{"compound": "InGaZnO4 quenched into the amorphous state at 270 K ps⁻¹", "system": "In atom (bonded to 4 O at 2.03 to 2.12 Å), pristine structure from quench run 7", "method": "HSE06 on r2SCAN geometries", "remark": "such values missed their lab check, which had only other elements; a learned potential made the glass", "¹¹⁵In quadrupolar coupling constant C_Q [MHz]": 200}
{"compound": "amorphous SiO2 with 4.1 OH groups/nm²", "system": "surface O atom (bonded to Si, and to Sn of the adsorbate; 0.2 Å below the adsorbate-free surface's top heavy atom; one of 2 alike) beside the adsorbed product of the step O-H* + O-Sn(NMe2)3* → (O)2Sn(NMe2)2* + HNMe2 (earlier: Sn(NMe2)4 binds at O-H and loses NMe2 as HNMe2), adsorbed at an areal density of 0.69/nm²", "method": "r2SCAN ΔSCF on r2SCAN+rVV10 geometries", "remark": "its lab check passed, but had no case like this; one small patch, and a learned potential made the glass; the surface is metastable, as it has a lower form; the product may have lower forms", "O 1s binding energy (referenced to the vacuum level of the adsorbate-free surface, calibrated to one measured line) [eV]": 537.44, "ΔBE(O 1s) vs. the substrate peak [eV]": -0.77, "O 1s initial-state shift vs. the substrate line [eV]": -0.24, "final-state component of the O 1s CLS (referenced to the substrate line) [eV]": -0.53}
{"compound": "Ni_Al in NiAl(110) (Al/Ni termination, site depth 2.1 Å)", "method": "r2SCAN+rVV10 on rescaled rev-vdW-DF2 geometries", "remark": "the same calculation in rev-vdW-DF2 missed its lab check on pure metals", "formation energy of substitutional Ni with respect to elemental solid Al and ferromagnetic bulk Ni [eV]": 1.35, "energy of segregation from the corresponding site 4.2 Å deep to this site (negative if favorable) [eV]": 0.08}
{"compound": "aqueous cleavage of the Si-B bond of SiH2(OH)-BH3⁻ (a cluster model of boron-doped silicon) by OH⁻", "system": "1 M etchant, +3 explicit H2O, direct reaction, no adduct formed", "method": "DLPNO-CCSD(T)/CBS//B3LYP-D4 plus ωB97M-V/SMD solvation", "remark": "this method missed its lab check; continuum solvation is poor at so high a charge", "Δ‡G at 25 °C (greatest increase from the reactants or any preceding local minimum) [kJ mol⁻¹]": 159.4, "log10 of the pseudo-first-order Eyring rate constant per bond in s⁻¹ at 25 °C and 1 mol/L etchant": -15.1}